Tl_i in a-SiCN:H ([H] = 39 at.%), q = +1, cell-to-cell mean by r2SCAN meta-GGA (remark: the glass is a bond-switching model) → q_Bader(Tl) at the migration saddle 0.79 e, total magnetization at the diffusion saddle point 0 μB, NN distance of Tl (migration transition state, TS) 2.38 Å, strain energy of the amorphous host at the migration saddle point 0.35 eV
Ge (space group P63/mmc), Tl on Ge's site at the I3 (T2) stacking fault on (0001), charge -1 by r²SCAN (VASP) → net atomic charge of Tl from Bader analysis, site nearest the fault plane 0.0 e, closest thallium–germanium contact at the position nearest the plane of the fault 2.581 Å, distance of the Tl atom from its nominal position when occupying the site nearest the fault plane 0.02 Å, Bader charge on Tl in the bulk-like region far from the fault 0.0 e, distance from Tl to its nearest Ge neighbor in the bulk-like region far from the fault 2.586 Å, off-center displacement of Tl far from the fault 0.02 Å
aluminum nitride (space group P63mc, #186), Tl solute atom at an Al lattice site near the I2 SF on (0001), charge state 0 by r2SCAN meta-GGA → net atomic charge of Tl from Bader analysis, site nearest the fault plane 1.09 e, distance between thallium and its closest atom, for Tl on the site nearest the fault plane 2.159 Å, Bader charge on Tl in the bulk-like region far from the fault 1.14 e, distance between Tl and its closest neighboring atom, far from the fault 2.159 Å, ΔV_rel at a site remote from the fault plane 11.4 Å^3
SiC (space group P63mc), Tl on Si's site at the stacking fault (4,1) on (0001), 4H polytype, Zhdanov numbers counted towards the Si face, charge -1 by r²SCAN (VASP) → net atomic charge of Tl from Bader analysis, site nearest the fault plane 0.8 e, closest thallium–carbon contact at the position nearest the plane of the fault 2.160 Å, distance of the Tl atom from its nominal position when occupying the site nearest the fault plane 0.00 Å, Bader charge on Tl in the bulk-like region far from the fault 0.8 e, distance from Tl to its nearest C neighbor in the bulk-like region far from the fault 2.163 Å, off-center displacement of Tl far from the fault 0.01 Å
Tl dissolved interstitially in amorphous silicon nitride SiN:H with 20% H, total cell charge 0, mean over cells of the lowest-energy site by r2SCAN meta-GGA (remark: the glass is a bond-switching model; the guest binds to a flaw of the glass in some cells) → net Bader charge of Tl 0.36 e, net magnetic moment (spin) 1 μB
Tl_i in amorphous SiO2, q = +1, cell-to-cell mean by r2SCAN meta-GGA (remark: a learned potential made the glass) → Bader net charge q_B of Tl at the initial site of the migration path 0.89 e, net magnetic moment (spin) before the hop 0 μB, first-neighbor distance of Tl at the starting point of the migration path 2.88 Å, glass strain energy at the initial minimum of the migration path 0.23 eV
silicon (space group P63/mmc, #194), substitutional thallium atom occupying the silicon site at the (0001) stacking fault of type I3 (T2), charge state -1 by r²SCAN (VASP) → net atomic charge of Tl from Bader analysis, site nearest the fault plane -0.3 e, closest thallium–silicon contact at the position nearest the plane of the fault 2.521 Å, distance of the Tl atom from its nominal position when occupying the site nearest the fault plane 0.02 Å, Bader charge on Tl in the bulk-like region far from the fault -0.3 e, distance from Tl to its nearest Si neighbor in the bulk-like region far from the fault 2.529 Å, off-center displacement of Tl far from the fault 0.02 Å
InN (space group P63mc), Tl on In's site at the I1 stacking fault on (0001), charge 0 by r2SCAN meta-GGA → net atomic charge of Tl from Bader analysis, site nearest the fault plane 1.12 e, distance between thallium and its closest atom, for Tl on the site nearest the fault plane 2.245 Å, Bader charge on Tl in the bulk-like region far from the fault 1.13 e, distance between Tl and its closest neighboring atom, far from the fault 2.243 Å, ΔV_rel at a site remote from the fault plane 3.7 Å^3